W6NiGa (Pm-3), +1.2% biaxial strain in the (110) plane by PBEsol => DOS near EF (about ±0.2 eV) 0.573 states/eV per atom, E_strained − E_unstrained 6.190 meV per atom, average in-plane normal stress (+ tensile, − compressive) 5.614 GPa
LiZrPd2 (P63/mmc, no. 194) by PET-OMAD-S (machine-learned potential) => mean atomic volume 16.2 Å^3/atom